Simulation summary

Within rMS-RPBEl, BMg2(100) surface [C2/m] (10.8 Å film) is found to have an electronic density of states near the Fermi level (within about 0.2 eV) of 0.293 states/eV per atom.
Within WC, the (100) surface of CaLaZn [I4mm] (9.0 Å film) is found to have a WF of 2.1 eV.
Within MACE-MPA-0 (machine-learned potential), Ir3Zn7 [C2/m] is found to have a lowest zone-center optical phonon frequency (negative if imaginary) of 58.22 cm^-1.
La2ScAg [P4mm] was studied in hybrid DFT (HSE06) (remark: doubtful: it includes the strain energy of another functional's geometry), where its E_form equals -0.1 eV atom⁻¹.